DFT (r2SCAN) predicts that CuPdPt [I4mm] has a Cu NQCC (absolute value) of 4.12 MHz and a max. NQR freq. (Cu) of 2.06 MHz.

r2SCAN+U gives Ag2NiO4P [Pmn2_1] a maximum sphere-projected spin moment of 1.64 μ_B and a relative energy of the lowest-lying non-altermagnetic spin structure (lowest altermagnet taken as zero) of -6.9 meV per magnetic atom.

hybrid DFT (HSE06) predicts that Fr2BeH4 [Pnma] has a calculated band-gap energy of 5.06 eV.

r2SCAN+rVV10 predicts that As4LaPaSr2 [P2/m] has an energy separation ΔE to the next valence band of 0.20 eV.

DFT (r2SCAN) predicts that Ag7BaZn5 [Imm2] has an Im ε_inter at ħω = 0.5 eV of 116, an Im ε_inter at ħω = 0.75 eV of 66, an Im ε_inter at ħω = 1 eV of 47, an Im ε_inter at ħω = 1.25 eV of 35, an Im ε_inter at ħω = 1.5 eV of 23 and an Im ε_inter at ħω = 2 eV of 12.

DFT (r2SCAN) gives GeN2Ti4Zn [P-6m2] a g(EF) of 0.50 per eV per atom.

DFT (r2SCAN) predicts that Ni3PdZr4 [Pmm2] has a 4d orbital population per Zr atom (occupied states) of 3.1, an EF-referenced center of mass of the occupied Zr 4d partial DOS of -2.25 eV, a 3d orbital population per Ni atom (occupied states) of 8.8, an EF-referenced center of mass of the occupied Ni 3d partial DOS of -2.35 eV, a 4d orbital population per Pd atom (occupied states) of 9.1 and an EF-referenced center of mass of the occupied Pd 4d partial DOS of -4.33 eV.

DFT (r2SCAN) predicts that Mg2N8Si5 [Cc] has an electron density-of-states effective mass of 0.43 m_0, an effective density of states in the conduction band at room temperature of 7.2e+18 per cm³, an energy distance from the lowest conduction band to the next of 1.06 eV, a hole effective mass of 2.7 m_0, a hole density-of-states effective mass of 5.1 m_0 and an effective density of states in the valence band at room temperature of 2.9e+20 per cm³.

DFT (r2SCAN) predicts that CaPt10Sr [Pmmm] has an electronic density of states N(EF) with SO coupling of 0.52 per eV per atom.

DFT (r2SCAN) gives La2Zn3In2 [C2/m] a reflectance at 450 nm of 54 %, a reflectance at 550 nm of 59 %, a reflectance at 633 nm of 58 % and a reflectance at 650 nm of 57 %.

r2SCAN+rVV10 gives SnAs2Te4 [R-3m] an avg. Bader charge (Sn) of 0.67 e, an avg. Bader charge (As) of 0.20 e and an avg. Bader charge (Te) of -0.27 e.

DFT (r2SCAN) predicts that CeLi2O4Rb2 [C2/m] has a shortest Li–O distance of 1.96 Å, a shortest Ce–O distance of 2.24 Å and a shortest Rb–O distance of 2.95 Å.

r2SCAN+rVV10 gives Nd2Rb3Te6Tm [C2/m] an electron density-of-states effective mass of 1.4 m_0, an effective density of states in the conduction band at room temperature of 4e+19 per cm³, an energy distance from the lowest conduction band to the next of 0.17 eV, a hole effective mass of 0.54 m_0, a hole density-of-states effective mass of 1.0 m_0 and an effective density of states in the valence band at room temperature of 2.6e+19 per cm³.

DFT (r2SCAN) predicts that NbV4Ir5 [P4/mmm] has a net magnetic moment μ of 0.00 μ_B/atom.

r2SCAN+rVV10 predicts that I3La3P [I4_132] has an unscreened plasma energy of the conduction electrons of 1.70 eV, a lowest plasmon energy of 14.48 eV, a solar energy absorption of an opaque layer of 66 %, a T_lum (film thickness 10 nm) of 76 % and a mean imaginary part of the interband dielectric function from 800 to 2500 nm of 15.

DFT (r2SCAN) gives Fe4Ge2Zr [Pnnm] a Ge NQCC (absolute value) of 9.52 MHz and a max. NQR freq. (Ge) of 1.52 MHz.

DFT (r2SCAN) predicts that AuMg2Pd6 [P4_2/mnm] has an Im ε_inter at ħω = 0.5 eV of 72, an Im ε_inter at ħω = 0.75 eV of 58, an Im ε_inter at ħω = 1 eV of 44, an Im ε_inter at ħω = 1.25 eV of 34, an Im ε_inter at ħω = 1.5 eV of 26 and an Im ε_inter at ħω = 2 eV of 18.

DFT (r2SCAN) gives Ca2AgIn5 [I4/mmm] a shortest Ca–Ag distance of 3.25 Å, a shortest Ca–In distance of 3.25 Å and a nearest-neighbour In–In distance of 3.25 Å.

hybrid DFT (HSE06) gives AgBeCl4 [I-4] a calculated direct gap Eg^dir of 1.58 eV.

r2SCAN+rVV10 gives Br2EuF2Sr [P4mm] a net magnetic moment μ of 1.17 μ_B/atom.

DFT (r2SCAN) gives BaGe4Sr [Immm] a g(EF) of 0.40 per eV per atom.

DFT (r2SCAN) predicts that TaNb14Rh [P4/mmm] has a mean imaginary part of the interband dielectric function from 800 to 2500 nm of 37.

r2SCAN+U predicts that MgMn2O4 [Cc] has a maximum sphere-projected spin moment of 3.94 μ_B and a relative energy of the lowest-lying non-altermagnetic spin structure (lowest altermagnet taken as zero) of -16 meV per magnetic atom.

DFT (r2SCAN) gives Hf3Pt2Al4 [C2/m] an unscreened plasma energy of the conduction electrons of 3.14 eV, a smallest principal value of unscreened ħω_p of 2.71 eV, a lowest plasmon energy of 18.03 eV, a solar energy absorption of an opaque layer of 46 %, a T_lum (film thickness 10 nm) of 25 % and a width of the energy range where the principal components of Re ε differ in sign of 0.00 eV.

DFT (r2SCAN) gives CaLaSi [Pnma] a 5d orbital population per La atom (occupied states) of 2.2, an EF-referenced center of mass of the occupied La 5d partial DOS of -1.45 eV, a 4f orbital population per La atom (occupied states) of 0.1, an EF-referenced center of mass of the occupied La 4f partial DOS of -1.14 eV, a 3p orbital population per Si atom (occupied states) of 3.6 and an EF-referenced center of mass of the occupied Si 3p partial DOS of -1.61 eV.

DFT (r2SCAN) gives As2BaCaCu2 [P-3m1] a Ca NQCC (absolute value) of 0.195 MHz, a max. NQR freq. (Ca) of 0.042 MHz, a principal component of the electric field gradient at the copper site of 10.1 ×10²¹ V/m², a quadrupole asymmetry parameter for copper of 0.00, a Cu NQCC (absolute value) of 53.5 MHz and a max. NQR freq. (Cu) of 26.7 MHz.

DFT (r2SCAN) gives CoFeGa2 [P4/mmm] a Drude plasma frequency of 3.16 eV, an rms Fermi velocity ⟨v_F²⟩^(1/2) of 3.67 ×10⁵ m/s and a resistivity–mean free path product (ρλ) of 19.2 ×10⁻¹⁶ Ω m².

DFT (r2SCAN) gives V2Co2Zn [P4/mbm] a g(EF) of 0.50 per eV per atom.

DFT (r2SCAN) gives C2NO3Ti6 [C2/m] a mean atoms-in-molecules (AIM) basin volume for Ti of 8.2 Å^3, a mean atoms-in-molecules (AIM) basin volume for C of 12.0 Å^3, a mean atoms-in-molecules (AIM) basin volume for O of 11.4 Å^3 and a mean atoms-in-molecules (AIM) basin volume for N of 11.2 Å^3.

DFT (r2SCAN) predicts that La2RhZn16 [R3m] has a Drude plasma frequency of 3.13 eV, an rms Fermi velocity ⟨v_F²⟩^(1/2) of 3.77 ×10⁵ m/s, a resistivity–mean free path product (ρλ) of 20.8 ×10⁻¹⁶ Ω m², a lowest Drude plasma frequency of 3.04 eV, a largest principal plasma frequency of 3.29 eV and a ρλ along the most favorable axis of 19.5 ×10⁻¹⁶ Ω m².

DFT (r2SCAN) gives CaClHO [P6_3mc] an elastic constant C11 of 87.9 GPa, an elastic constant C12 of 37.4 GPa, an elastic constant C13 of 30.0 GPa, an elastic constant C33 of 56.4 GPa and an elastic constant C44 of 20.6 GPa.

DFT (r2SCAN) gives Mg14ZnSi [Amm2] an unscreened plasma energy of the conduction electrons of 5.11 eV, a smallest principal value of unscreened ħω_p of 5.00 eV, a lowest plasmon energy of 11.55 eV, a plasmonic quality factor −ε1/ε2 at 633 nm of 2.0, a solar energy absorption of an opaque layer of 14 % and a T_lum (film thickness 10 nm) of 19 %.